According to r2SCAN+rVV10, the band of the Si-O stretch of O bonded to Hf and Si (mixed with the C-C stretch of CH3 bonded to C; the higher in wavenumber of 2 such; 2 modes per cell) at the reacting site after the step O-H* + (O)2Hf(NEtMe)2* → (O)3Hf(NEtMe)* + HNEtMe (earlier: Hf(NEtMe)4 binds at O-H and loses NEtMe as HNEtMe, then the grafted group loses NEtMe as HNEtMe to another O-H) on amorphous SiO2 surface model (OH coverage = 4.1 nm⁻²) (supercell cross-section 1.5 nm²) (remark: not checked against measurements; one small patch, and a learned potential made the glass; the product may have lower forms) has an infrared intensity (per cell, field normal to the surface) of 310 km/mol.